compound & space group & system & theory & remark & result \\
\hline
LiTl & Pm-3m & (110) surface, 7.2 Å film & rev-vdW-DF2 & doubtful & E_vac − EF 3.95 eV \\
Ga5Al3N5P3 & P3m1 & In substituting for Ga (site 4 of 5), 1 in 15 & DFT-r2SCAN & - & lattice parameter a 3.412 Å; unit-cell parameter c 22.70 Å; avg. dopant–NN distance (4 neighbors) 2.322 Å; change in average atomic volume 1.246 % \\
Li₃AgLu₄Te₈ & P3̄m1 & - & DFT-HSE06 & - & heat of formation -1.36 eV per atom \\
Sc₃CF₃ & R3̄ & atomically thin sheet, 2-layer & r2SCAN+D3(BJ)-ATM & - & density of states within about 0.2 eV of the Fermi energy 0.429 states/eV per atom \\
FePt₃Ni₄ & Immm & (0 1 0) slab, 7.5 Å thick layer & DFT-r2SCAN & - & density of states within about 0.2 eV of the Fermi energy 0.912 states/eV per atom; spin polarisation near the Fermi level -66.54 %; maximum spin magnetic moment on a single atom 3.512 μ_B \\
Fe3Pt2Ni & P4/mmm & (110) surface, 3.7 Å film & DFT-HSE06 & - & calculated Eg 0.00 eV \\
Al2O3 & Pbcn & Mo substituting for Al, 12.5% Mo & DFT-r2SCAN & doubtful: differences from other cells or methods may come from unequal k-meshes, smearings or other settings & maximum spin magnetic moment on a single atom 1.855 μ_B \\
GaPOS₃ & P1 & V_O[0], 36-atom cell, chemical potentials of the pure elements & r2SCAN+rVV10 & doubtful: it includes the strain energy of another functional's geometry & defect formation enthalpy ΔHf 3.93 eV \\
Ag₃Al & C2/c & - & mBEEF & doubtful: it includes the strain energy of another functional's geometry & heat of formation -0.11 eV per atom \\
ZrNi₂Si₂ & I4/mmm & (1 0 0) slab, 9.3 Å thick layer & DFT-PBEsol & - & E_vac − EF 4.63 eV \\
GaAl2BN4 & I-4 & Ge substituting for Ga, 1 in 5 & DFT-HSE06 & doubtful & net μ_spin per cell 0.000 μ_B; maximum spin magnetic moment on a single atom 0.000 μ_B \\
Co₂Pt₂Cu & Imm2 & (1 1 0) slab, 6.4 Å thick layer & DFT-HSE06 & doubtful: the run may have ended in a false, metastable or unconverged electronic or spin state & density of states within about 0.2 eV of the Fermi energy 0.268 states/eV per atom; spin polarisation near the Fermi level -9.06 %; maximum spin magnetic moment on a single atom 2.421 μ_B \\
MgNi₂Cu₃ & R3̄m & (0001) slab, 6.3 Å thick layer & HSEsol & doubtful & density of states within about 0.2 eV of the Fermi energy 0.397 states/eV per atom \\
MgY2Rh3 & P-3m1 & Pd substituting for Rh (next to 4 Mg and 4 Y), 1 in 18 & DFT-r2SCAN & - & lattice parameter a 4.701 Å; unit-cell parameter c 11.50 Å; avg. dopant–NN distance (8 neighbors) 2.876 Å; change in average atomic volume 0.408 % \\
La₂AgSi & - & (010) slab, slab thickness of about 9 Å, indexed in the ordered cell, Ag atoms nearest the surface replaced with Cu & DFT-PBEsol & - & average nearest-neighbor distance 2.778 Å; thickness between the outermost atoms 6.533 Å; substituent–host NN distance in the slab 2.463 Å \\
In₃Ga₅P₂As₆ & Cm & Se_As (site 2 of 6), substituted fraction x = 1/18 & DFT-r2SCAN & doubtful & substitution energy 0.26 eV \\
Ti2GaC MAX phase & P63/mmc & F substituting for C, 1 in 8 & DFT-HSE06 & - & density of states within about 0.4 eV of the Fermi energy 0.302 states/eV per atom \\
La₂AuZnSi₂ & P6̄m2 & - & LDA (VWN) & - & density of states within about 0.2 eV of the Fermi energy 0.867 states/eV per atom \\
CaCo₄P₂ & P4₂/mnm & - & PBEsol+DMFT & - & long-time d-shell moment in the paramagnet (maximum over sites) 0.223 μ_B; largest instantaneous d-shell magnetic moment 1.422 μ_B \\
MgPd₂As & Cmcm & (0 0 1) slab, 7.2 Å thick layer & DFT-r2SCAN & - & density of states within about 0.2 eV of the Fermi energy 0.554 states/eV per atom \\
Cu4Hg2Sn2SeSTe6 & Cm & - & DFT-PBEsol & - & calculated Eg 0.00 eV \\
AuCu₄ & Immm & (0 1 0) slab, 7.1 Å thick layer & DFT (LDA) & - & density of states within about 0.2 eV of the Fermi energy 0.307 states/eV per atom \\
In8N3P2As3 & Pm & S substituting for P (site 2 of 2), 1 in 4 & MS0 & doubtful: it includes the strain energy of another functional's geometry & substitution energy -1.08 eV \\
Zn₂Sn₂P₂BiSb & P1 & - & DFT-HSE06 & - & hole effective mass mh* harmonically averaged over directions 0.117 m_0; ZnSnPSb–ZnSnPBi mixing energy (Cc endmembers as reference) 0.996 meV atom⁻¹ \\
Ge₄Si & I4₁/amd & V_Si[0], 50 atoms per supercell & DFT-r2SCAN & - & average outward breathing displacement of the defect's nearest neighbours -0.194 Å; largest host-atom relaxation distance 0.207 Å \\
Mo3S3SeTe2 & Cm & - & PET-MAD-S 1.6+D3(BJ) (machine-learned potential) & - & isotropic shear modulus μ (Hill approximation) 29.71 GPa; E_VRH 72.46 GPa; νH 0.219 \\
TaSn3S8 & P-3m1 & Se substituting for S (site 4 of 4), 1 in 24 & r2SCAN+D3(BJ) & - & substitution energy 0.34 eV \\
ZnWO₄ & P2₁/c & (0 0 1) slab, 7.7 Å thick layer & DFT-PBEsol & - & ionization potential 7.11 eV \\
Fe4Co3NiB4 & Amm2 & neutral Fe vacancy (site 2 of 3), 36-atom cell, from the pure elements & DFT-PBEsol & - & defect formation enthalpy ΔHf 2.17 eV \\
Nb₆CrGa₂ & P31m & Ge_Ga, substituted fraction x = 1/6 & DFT-PBEsol & - & density of states within about 0.4 eV of the Fermi energy 0.790 states/eV per atom \\
BaMgO₂ & P4/nmm & (1 0 0) slab, 7.8 Å thick layer & rigid-ion Morse (force field) & - & surface energy γ 1.06 J/m^2 \\
Pt8Ge & I4/mmm & (001) surface, 5.9 Å film & DFT-PBEsol & - & E_vac − EF 5.68 eV \\